Simulation summary

Within DFT (r2SCAN), the (101) face of Sc4AgZn [No. 123] (9.4 Å film) is found to have a specific surface energy of 1.53 J/m2.